DFT results

LuAgMo2O8 in P-3m1, at 5 GPa
functional: DFT-PBEsol
electron band mass: 1.74 m0

ordered Cd<sub>0.2</sub>Zn<sub>0.8</sub>Se<sub>0.6</sub>Te<sub>0.4</sub> in Cm, #8
functional: DFT-r2SCAN
electron band mass: 0.11 m0

SrBi<sub>2</sub>TiO<sub>6</sub> (strontium bismuth titanium oxide) in R3, #146
functional: DFT-PBEsol
electron band mass: 1.66 m0

R-niobium(V) oxide, +1% biaxial strain in the (010) plane
functional: LAK
electron band mass: 0.73 m0
expt.: Nb2O5 (α): electron mass = 4 m_e (oxygen-deficient, n-type, Seebeck effect)

La3CuGeS7 in P63, on the lattice of La3CuPbS7
functional: DFT-PBEsol
electron band mass: 0.78 m0

C8H8OS2 in P-1, +1% biaxial strain in the (001) plane
functional: HISS
electron band mass: 3.98 m0

B6As5Sb in Cm
functional: GFN1-xTB (tight binding)
remark: doubtful
electron band mass: 0.33 m0

tetragonal strontium hafnate in I4/mcm, #140, +1.5% uniaxial strain along [110], other dimensions held
functional: DFT (LDA)
electron band mass: 0.60 m0

ordered Cs<sub>0.4</sub>Na<sub>0.2</sub>Li<sub>0.4</sub>Br in P1, #1, +1.5% uniaxial strain along [100]
functional: DFT-PBEsol
remark: doubtful: the cell's symmetry or starting geometry may have kept it from a lower structure
electron band mass: 0.36 m0

ordered SnSe<sub>0.5</sub>Te<sub>0.5</sub> in Pmn2<sub>1</sub>, #31, +2.4% uniaxial strain along [100], other dimensions held
functional: DFT-r2SCAN
electron band mass: 0.23 m0

GdY<sub>3</sub>Sc<sub>4</sub>O<sub>12</sub> (gadolinium yttrium scandium oxide) in Pm, #6
functional: DFT-r2SCAN
remark: doubtful
electron band mass: 3.18 m0

Pb3ZnS4 in P4/mmm
functional: optB88-vdW
electron band mass: 0.41 m0